Calculated properties

InVO$_4$ in Cmcm, orthorhombic, shear strain of +2.25% between the [010] and [001] directions by hybrid DFT (HSE06) → lowest Γ-point phonon frequency excluding acoustic modes (imaginary reported as negative) 109.3 cm-1
Mg$_3$ZrPt$_4$ in Im$\bar{3}$m, cubic by hybrid DFT (HSE06) → mean density of states in a window of roughly ±0.2 eV centred on E$_F$ 0.480 states/eV per atom
Fr$_2$RbBiH$_5$F in I4mm, tetragonal by N12 (remark: doubtful: the cell and its end members may not have kept one structure) → mixing enthalpy with respect to Fm$\bar{3}$m Fr$_2$RbBiF$_6$ and Fm$\bar{3}$m Fr$_2$RbBiH$_6$ -14.07 meV/atom
NaInSTe in Cc, monoclinic by DFT-PBEsol (remark: doubtful) → harmonic mean of the directional hole effective masses 0.509 m0
LuTa2Ru3 in P4/mmm by DFT-PBEsol → electrical resistivity at 300 K 57 μΩ·cm
AlVO4 in F-43m by LDA+U (remark: without LO-TO splitting) → top zone-centre optical mode 1048 cm-1
Ag$_2$CdZrO$_4$ in I$\bar{4}$, tetragonal by DFT-PBEsol → formation energy per atom -1.4 eV per atom
CaMg2NP in P4/mmm by hybrid DFT (HSE06) → absorption edge at α = 10 μm⁻¹ 2.410 eV, power reflection coefficient at 589 nm 26.73 %, real refractive index (589 nm) 3.106, 589 nm extinction coefficient 0.316, real refractive index (193 nm) 1.694, 193 nm extinction coefficient 2.186